NbRh2Al3 (space group P4/mmm), -1% isotropic strain within the (001) plane / r2SCAN+rVV10 / density of states within about 0.2 eV of the Fermi level: 0.350 states/eV per atom / energy relative to the unstrained cell: 2.678 meV/atom / mean in-plane stress, positive in tension: -3.139 GPa